Si0.5Ge0.5(100)-(2×1), with one Cl on each dimer atom, O atom (bonded to Si and Ge of the surface) of reacted O3 (split into 2 × O (on Si) and O (on Ge and Si)), coverage 0.82 per nm² by r2SCAN+rVV10 (remark: one random arrangement of the alloy; other products may be lower) → d(O–Si_surf) 1.61 Å, d(O–Ge_surf) 1.79 Å, height above the topmost non-hydrogen atom of the adsorbate-free surface -2.1 Å